Simulation summary

| Compound | Symmetry | Case | Method | Remark | Result |
|---|---|---|---|---|---|
| gaseous cyclo[C(CH3)CH2CH2CH2CH2CH] | - | 10 Pa in 100 Pa of N2 | unimolecular rate theory on ωB97M-V//PBE0-D3(BJ) | this method missed its lab check on main-group rates; faster routes may be missing | log10 of the total one-step unimolecular decomposition rate in s⁻¹ (100 °C) -24.4; log10 of the total one-step unimolecular decomposition rate in s⁻¹ (200 °C) -16.5; log10 of the total one-step unimolecular decomposition rate in s⁻¹ (300 °C) -11.3; log10 of the total one-step unimolecular decomposition rate in s⁻¹ (400 °C) -7.6; temperature at which the total one-step unimolecular decomposition rate reaches 0.01 s⁻¹ 635 °C |
| the gas-phase dissociation RhF(CO)2⁺ → RhF(CO) + CO⁺ | - | - | ωB97M-V//ωB97X-D3(BJ) | not checked against measurements; a ground state's spin is unsure | dissociation energy at 0 K 6.60 eV |
| wurtzite gallium mononitride | - | Sc on the Ga site, neutral defects, 1 × 10²⁰ cm⁻³, directionally averaged | PBEsol (partly with r²SCAN force constants) + T-matrix and Boltzmann transport | the same calculation in r2SCAN missed its lab check; from a small supercell, whose images affect the defect strongly | lattice thermal conductivity at 200 K 248 W/(m K); lattice thermal conductivity at 400 K 124 W/(m K); lattice thermal conductivity at 600 K 82.5 W/(m K) |
| LaCu2 | P6/mmm | (10-11) top surface, current in that plane and perpendicular to [-12-10], single crystal with fully diffuse surfaces | r²SCAN + a Boltzmann size-effect model | not checked against measurements; its bulk resistivity comes from a calculation that missed its lab check | thin-film resistivity at 295 K (5 nm thick) 38.1 μΩ cm; thin-film resistivity at 295 K (10 nm thick) 30.0 μΩ cm; thin-film resistivity at 295 K (20 nm thick) 25.8 μΩ cm |
| EtI adsorbed on hydroxylated α-Al2O3(0001), with 15.3 bridging OH per nm² | - | intact molecule, surface coverage 0.73 nm^-2 | r²SCAN+rVV10 | not checked against measurements | adsorption energy (negative if bound) -0.53 eV |
| COH* → OH* + C* on the Ni-terminated δ-Ni2Si(100) surface (b < a < c) | - | - | optB88-vdW//rev-vdW-DF2 | not checked against measurements | reaction energy (each species adsorbed separately) -0.37 eV |
| low-density amorphous InGaZnO4 (4.75 g/cm³) | - | In atom (bonded to 5 O; 3.12 Å from the defect) at an O vacancy holding two H (charge +2; as one H on metal and a hydroxyl; the missing O was bonded to 1 In and 3 Zn; nearest metals Zn at 1.9 Å, In at 1.9 Å, Zn at 2.0 Å, Zn at 3.1 Å and Zn at 3.2 Å) | HSE06 on r²SCAN geometries | such values missed their lab check, which had only other elements; a learned potential made the glass | quadrupole coupling C_Q of ¹¹⁵In 141 MHz |
| Mo(OH)* + H* → Mo* + H2O* on Mo(110) | - | - | optB88-vdW//rev-vdW-DF2 | this method puts whole depositions too far uphill | reaction energy (each species adsorbed separately) 1.08 eV |
| amorphous HfO2 film surface with an areal OH density of 6.7/nm² | - | reaction PH3 → PH2* + H*, 1.19 nm² supercell | optB88-vdW//r²SCAN+rVV10 | r2SCAN+rVV10 missed its lab check on barriers; a lower path may exist; one patch of a glass that a learned potential made; other bonds change too | activation barrier (from the adsorbed state) 2.02 eV; transition-state energy (relative to the separated reactants) 1.42 eV |
| Si(111) terminated with one Cl per outermost Si atom | - | etch step (*Si)2SiCl2 + F(g) → (*Si)SiCl2F + *Si• (F• breaking the Si-Si back bond; once the site has reacted with 1 Cl2), 1.15 nm² surface cell | rev-vdW-DF2//r²SCAN+rVV10 | not checked against measurements; an adsorbed atom starts beneath the surface; includes the strain of a crowded layer; other bonds change too | reaction energy (from the separated reactants to the product) -4.88 eV |
| unsupported (100) nanosheet comprising 6 cationic layers of orthorhombic Pca21-Hf0.5Zr0.5O2 | - | polar axis c, Hf and Zr in alternate planes, 1×2 cell, bare, doped with 1 Si for Hf per 51 Å² cell, dopants in the outermost cation layer at the face with the lower vacuum level before doping | one-shot HSE06 on r²SCAN+rVV10 orbitals and geometries | the same calculation in r2SCAN+rVV10 missed its lab check; the doped film is only metastable; includes the doped film's leaving its phase with the dopants in the middle | segregation energy from the film's middle (negative if favorable) -0.110 eV per Si |
| gas-phase dissociation Zr(vinyl)Cl3 → Zr(vinyl)Cl2 + Cl | - | - | B2GP-PLYP-D3(BJ)//ωB97X-D3(BJ) | not checked against measurements | bond dissociation energy at 0 K 4.97 eV |
| the gas-phase dissociation Ru(allyl)(CO)2⁻ → Ru(CO)2 + allyl⁻ | - | - | ωB97M-V//ωB97X-D3(BJ) | not checked against measurements | dissociation energy at 0 K 4.28 eV |
| gaseous Rh(EtCp)(chd) | - | 10 Pa in 100 Pa of N2, chd: 1,3-cyclohexadiene | unimolecular rate theory on ωB97M-V//PBE0-D3(BJ) | this method missed its lab check on main-group rates; faster routes may be missing; the fastest channel needs a change of spin, so may be far slower; unsure, as CCSD(T) disagrees | log10 of an upper bound on the total one-step unimolecular decomposition rate in s⁻¹ (100 °C) -22.3; log10 of an upper bound on the total one-step unimolecular decomposition rate in s⁻¹ (200 °C) -13.1; log10 of an upper bound on the total one-step unimolecular decomposition rate in s⁻¹ (300 °C) -7.1; log10 of an upper bound on the total one-step unimolecular decomposition rate in s⁻¹ (400 °C) -2.9; temperature at which an upper bound on the total one-step unimolecular decomposition rate reaches 0.01 s⁻¹ 425 °C |
| t-phase HfO2 (P42/nmc) with 6.25% Al (cation-site basis) and 1.56% compensating O vacancies (O-site basis) | - | film constrained in plane to the (001) net of the polar phase, biaxially strained by -1%, own lowest-energy orientation, alloy modeled by one Hf30Al2O63 SQS | r²SCAN | the same calculation in r2SCAN+rVV10 missed its lab check; the tetragonal cell is distorted, and is tetragonal only on average | mean static permittivity (at fixed strain) 27.7; static permittivity normal to the film (at fixed strain, with its fourfold axis in the film's plane) 32.8; lowest principal static permittivity (at fixed strain) 20.0; middle principal static permittivity (at fixed strain) 29.7; highest principal static permittivity (at fixed strain) 33.4 |
| asymmetric 50.1° grain boundary (2 -3 0)/(-2 8 -7) (Σ39) in fluorite NiSi2 | - | - | LAK + Landauer transport | the same calculation in r2SCAN missed its lab check on pure metals' clean boundaries; a lower structure may exist; may depend on the cell's size; may not be converged | specific resistance 4.25 fΩ m²; mean electron reflection probability (incident from the (2 -3 0) grain) 68.5 %; mean electron reflection probability (incident from the (-2 8 -7) grain) 69.5 %; Landauer conductance per area 0.1624 ×10¹⁵ S/m² |